Calculated properties

| crystal | symmetry | theory | result |
|---|---|---|---|
| CsDyMgCl6 | P312 | r²SCAN+rVV10 | ΔHf -2.5 eV per atom |
| perfluoropentacene (C22F14) | - | r²SCAN+rVV10 | mean atoms-in-molecules (AIM) basin volume for C 8.1 Å^3; mean atoms-in-molecules (AIM) basin volume for F 13.8 Å^3 |
| KRb2CsCl4 | P2/m, No. 10 | r²SCAN+rVV10 shifted to the HSE06 gap | direct-transition absorption onset at α = 1 × 10⁴ cm⁻¹ 6.29 eV; calculated blueshift of the absorption onset from the bandgap 0.04 eV; direct-transition absorption onset at α = 10 × 10⁴ cm⁻¹ 7.09 eV; direct absorption coefficient at 589 nm 0.00 per μm; ideal solar cell efficiency η (thickness L = 0.5 μm, direct absorption) 0.0 % |
| Ba2HfO4 | Pbam | hybrid DFT (HSE06) | calculated VBM–CBM gap 4.4 eV |
| AgPd12Ti3 | P4/mmm, No. 123 | DFT (r2SCAN) | dNN(Ti–Pd) 2.65 Å; closest Pd–Pd contact distance 2.74 Å; dNN(Pd–Ag) 2.76 Å |
| AcCm3(PO4)4 | Cm, No. 8 | DFT (r2SCAN) | ΔE_hull 38 meV atom⁻¹; atomization energy per atom 6.24 eV per atom; D_calc 6.95 g/cm3; total magnetization 7 μB per formula unit; formation enthalpy with spin-orbit coupling -3.149 eV per atom |
| InAgPdLa | R3m, No. 160 | DFT (r2SCAN) | plasma frequency 4.40 eV; Fermi-surface rms average of vF 4.08 ×10⁵ m/s; product of electrical resistivity ρ and carrier mean free path λ 13.3 ×10⁻¹⁶ Ω m²; plasma frequency along the direction where it is lowest 2.48 eV; Drude plasma energy (maximum over directions) 5.10 eV; ρλ along the most favorable axis 10.9 ×10⁻¹⁶ Ω m² |
| CaRhCu | Imma | DFT (r2SCAN) | ΔHf -0.3 eV per atom |
| AlGa4Zn3Ca2 | P-4m2, No. 115 | DFT (r2SCAN) | mean atoms-in-molecules (AIM) basin volume for Ca 14.3 Å^3; mean atoms-in-molecules (AIM) basin volume for Zn 18.8 Å^3; mean atoms-in-molecules (AIM) basin volume for Ga 22.9 Å^3; mean atoms-in-molecules (AIM) basin volume for Al 12.1 Å^3 |
| NiPS4 | P-1, No. 2 | r²SCAN+rVV10 | B0 17 GPa |
| MnGe2F6 | C2/c, No. 15 | r²SCAN+U | volume 15 Å³ per atom |
| lithium antimonate | Pnna, No. 52 | DFT (r2SCAN) | dE_g/dP 57.8 meV/GPa; calculated band-gap deformation potential dE_g/d ln V -6.37 eV; calculated rate of change of the minimum vertical gap with the natural logarithm of volume -6.37 eV; K 110 GPa |